First-principles data

PtNiAl3 (P3m1), neutral Al monovacancy (site 6 of 9), 45-atom cell, from the pure elements; GGA-PBEsol; E_form: 2.76 eV
Mg2Ir3Zn3 (Amm2), neutral N in an interstitial position, 24-atom cell, from the pure elements; DFT-LDA (remark: doubtful: it includes the strain energy of another functional's geometry); E_form: -0.28 eV
ZrBr2Cl (Amm2), neutral Br vacancy (site 2 of 3), 32-atom cell, from the pure elements; WC (remark: doubtful: it includes the strain energy of another functional's geometry); E_form: 3.72 eV
ScPd2Ag (P4/mmm), neutral Sc monovacancy, 32-atom cell, from the pure elements; HSE (remark: doubtful: it includes the strain energy of another functional's geometry); E_form: 2.50 eV
B2 YIn, neutral C in an interstitial position, 32-atom cell, Y-rich; r²SCAN; E_form: 0.27 eV
ZrTaIr6 (P4/mmm), neutral Zr-on-Ir antisite (site 1 of 2), 32-atom cell, from the pure elements; r2SCAN+SOC (remark: doubtful: it includes the strain energy of another functional's geometry); E_form: 1.01 eV
Zr3TiMoC5 (Cm), neutral B in an interstitial position, 30-atom cell, from the pure elements; HSE (remark: doubtful: it includes the strain energy of another functional's geometry); E_form: 1.23 eV
K2Pb2AsSb (P3m1), neutral Sb on the Pb site (next to 3 Sb), 24-atom cell, from the pure elements; HSE (remark: doubtful: it includes the strain energy of another functional's geometry); E_form: 0.47 eV
Li4Ca3Si2N6 (C2/m), neutral Si-on-Li antisite, 30-atom cell, from the pure elements; MACE-MPA-0 (machine-learned potential); E_form: 2.83 eV
SnWMoS6, neutral S vacancy (next to 1 Sn and 2 W) in a sheet, 27-atom cell, from the pure elements; LAK (remark: doubtful: it includes the strain energy of another functional's geometry); E_form: 2.10 eV
TiSn2PtSe8 (P1), neutral Se vacancy (site 7 of 8), 24-atom cell, from the pure elements; HSE (remark: doubtful: it includes the strain energy of another functional's geometry); E_form: 1.73 eV
Ca3Cu4 (R-3), neutral C in an interstitial position, 28-atom cell, Cu-rich; HSE (remark: doubtful: it includes the strain energy of another functional's geometry); E_form: 1.83 eV
Sc8C5 (C2/m), neutral C vacancy (site 1 of 3), 26-atom cell, Sc-rich; HSE (remark: doubtful: it includes the strain energy of another functional's geometry); E_form: -0.75 eV
Ca2CoNi3P4 (P-4m2), neutral Ca on the Co site, 40-atom cell, from the pure elements; HSE (remark: doubtful: it includes the strain energy of another functional's geometry); E_form: 1.78 eV
SrNi2Si (Pmmn), neutral Si on the Ni site, 32-atom cell, from the pure elements; DFT-LDA (remark: doubtful: it includes the strain energy of another functional's geometry); E_form: 0.12 eV
Cu3SiTe4 (I-42m), neutral Te monovacancy, 32-atom cell, from the pure elements; r2SCAN+SOC (remark: doubtful: it includes the strain energy of another functional's geometry); E_form: 2.37 eV